B substituting for Si at the Σ3 (111)[1-10] symmetric tilt grain boundary in diamond-cubic Si, charge state 0, single solute atom in a 1.16 nm² boundary cell by HSE06 (remark: not checked against measurements; a carrier is delocalized, so it depends on the cell's size) => impurity segregation energy from substitutional solution in bulk silicon, energetically most favourable site (negative if bound) -0.01 eV